C12H16BN6NaS3 (space group P-1); r2SCAN+rVV10; elastic stiffness constant C11: 21.0 GPa; elastic stiffness constant C12: 9.0 GPa; elastic stiffness constant C13: 11.1 GPa; elastic stiffness constant C22: 29.4 GPa; elastic stiffness constant C23: 5.5 GPa; elastic stiffness constant C33: 21.4 GPa